Relaxed structures from a DFT study of Ag substituting for Si at the (011) twin boundary in MnP-type NiSi

They can include metastable forms and reference structures, such as a clean host or a free molecule. Learned potentials proposed many of the starting structures, and made any amorphous part.

A bicrystal and its third vector (AgNi80Si79), relaxed in r2SCAN:
160
Lattice="5.111 6.4961 0.0024 -5.111 6.4961 -0.0042 0.0184 -0.0039 28.7723" pbc="T T T"
Ni 1.278 2.077 0
Ni -1.278 2.725 -0.001
Ni -1.278 5.324 0
Ni 3.833 5.325 0
Ni -3.833 5.975 -0.005
Ni 1.277 5.974 -0.002
Ni 1.278 8.573 0.002
Si -0.401 0.753 0.948
Si 0.402 4.002 0.949
Si -0.4 7.25 0.946
Si 0.399 10.498 0.949
Si -2.846 5.531 1.957
Si 2.264 5.534 1.96
Si -2.267 8.781 1.955
Si 2.845 8.78 1.962
Ni -1.218 4.203 2.681
Ni -3.894 7.451 2.679
Ni 1.218 7.453 2.69
Ni -1.22 10.702 2.681
Ni 1.316 3.657 3.067
Ni -1.315 6.902 3.062
Ni 3.795 6.903 3.07
Ni 1.313 10.152 3.067
Si -0.345 2.337 3.841
Si 0.348 5.584 3.845
Si -0.353 8.834 3.838
Si 0.346 12.081 3.841
Si -2.187 3.987 4.782
Si 2.921 3.995 4.79
Si -2.921 7.239 4.782
Si 2.192 7.241 4.793
Ni 1.244 2.695 5.585
Ni -1.242 5.933 5.576
Ni 3.869 5.934 5.59
Ni 1.236 9.192 5.578
Ni -1.314 2.11 5.926
Ni -3.796 5.351 5.92
Ni 1.316 5.358 5.937
Ni -1.326 8.611 5.926
Si 0.368 0.81 6.69
Si -0.347 4.048 6.708
Si 0.343 7.308 6.683
Si -0.362 10.545 6.714
Si -2.189 5.672 7.652
Si 2.917 5.674 7.676
Si 2.185 8.908 7.657
Si -2.92 8.953 7.674
Ni 3.882 7.633 8.428
Ni 1.258 10.856 8.435
Ni 1.236 4.378 8.497
Ni -1.25 7.635 8.451
Ni 1.299 7.037 8.73
Ni -1.317 3.76 8.77
Ni -3.766 7.051 8.754
Ni -1.308 10.285 8.807
Si -0.431 5.732 9.522
Si -0.305 12.249 9.476
Si 0.364 2.465 9.625
Si 0.384 8.969 9.598
Si -2.895 4.087 10.543
Si 2.882 7.322 10.517
Si 2.184 4.076 10.591
Si -2.224 7.372 10.551
Ni 1.126 6.027 11.095
Ni -1.245 2.75 11.331
Ni -3.846 6.022 11.306
Ni -1.223 9.266 11.312
Ni 3.869 5.413 11.425
Ni -1.347 5.478 11.677
Ni 1.351 8.731 11.71
Ni 1.31 2.215 11.761
Si -0.337 0.794 12.432
Si 0.295 4.168 12.441
Si -0.251 7.381 12.429
Si 0.231 10.647 12.492
Ag 2.261 5.699 13.321
Si -2.924 5.686 13.419
Si 2.968 8.876 13.477
Si -2.104 8.971 13.472
Ni 1.236 3.601 14.433
Ni -1.253 4.352 14.375
Ni -1.242 6.957 14.395
Ni -3.764 7.588 14.383
Ni 1.337 10.241 14.392
Ni 3.977 7.039 14.517
Ni 1.265 7.706 14.528
Ni -1.178 10.785 14.624
Si 0.462 5.672 15.297
Si -0.386 2.447 15.403
Si -0.354 8.904 15.399
Si 0.486 12.188 15.371
Si 2.288 4.193 16.329
Si -2.254 7.41 16.343
Si -2.79 4.156 16.358
Si 2.844 7.424 16.363
Ni 1.259 2.276 17.089
Ni -1.176 5.504 17.083
Ni 3.934 5.519 17.063
Ni 1.252 8.749 17.134
Ni -1.286 2.803 17.515
Ni -3.742 6.047 17.496
Ni 1.339 6.042 17.479
Ni -1.287 9.307 17.473
Si -0.299 0.87 18.243
Si -0.32 7.371 18.241
Si 0.377 4.127 18.256
Si 0.373 10.627 18.251
Si -2.142 5.727 19.194
Si 2.962 5.729 19.175
Si -2.887 8.979 19.188
Si 2.219 8.981 19.22
Ni -1.204 3.781 20.006
Ni -3.829 7.026 19.999
Ni 1.278 7.026 19.997
Ni -1.208 10.28 19.99
Ni 1.355 4.371 20.332
Ni -1.281 7.617 20.326
Ni 3.835 7.614 20.327
Ni 1.352 10.871 20.335
Si 0.405 2.42 21.103
Si -0.327 5.67 21.107
Si 0.397 8.919 21.107
Si -0.332 12.165 21.099
Si -2.16 4.042 22.078
Si 2.955 4.04 22.074
Si -2.877 7.288 22.073
Si 2.231 7.289 22.072
Ni -1.201 2.094 22.841
Ni -3.838 5.344 22.841
Ni 1.276 5.344 22.845
Ni -1.201 8.589 22.846
Ni 1.352 2.68 23.186
Ni -1.277 5.927 23.19
Ni 3.833 5.928 23.186
Ni 1.35 9.174 23.19
Si 0.404 0.731 23.985
Si -0.329 3.977 23.983
Si 0.406 7.225 23.987
Si -0.33 10.475 23.981
Si -2.868 5.573 24.928
Si 2.246 5.573 24.93
Si -2.174 8.821 24.928
Si 2.938 8.821 24.93
Ni 1.276 3.644 25.704
Ni -1.204 6.892 25.7
Ni 3.907 6.893 25.704
Ni 1.276 10.14 25.705
Ni -1.302 4.192 26.085
Ni -3.738 7.439 26.087
Ni 1.375 7.44 26.091
Ni -1.302 10.688 26.085
Si -0.253 2.274 26.811
Si 0.324 5.521 26.812
Si -0.252 8.769 26.809
Si 0.324 12.016 26.813
Si -2.919 3.993 27.821
Si 2.191 3.994 27.823
Si -2.116 7.241 27.819
Si 2.994 7.242 27.824
Ni -1.26 9.217 28.767
